First-principles data

With HSE, we obtain for the complex formed by a substitutional selenium impurity and the nickel interstitial in Si (elemental silicon) (M_tot = 1 μ_B at q = +1, M_tot = 0 μ_B at q = 0) (remark: such values missed their lab check) a ΔE_rel at q = +1, initial geometry q = 0 of 0.05 eV, a Huang–Rhys factor S for relaxation in charge state +1 from the geometry of charge state 0 of 3.3, an effective phonon energy at charge +1, +1/0 configuration coordinate of 16 meV, a ΔE_rel at q = 0, initial geometry q = +1 of 0.04 eV, a Huang–Rhys factor S for relaxation in charge state 0 from the geometry of charge state +1 of 3.5 and an effective phonon energy at charge 0, +1/0 configuration coordinate of 12 meV.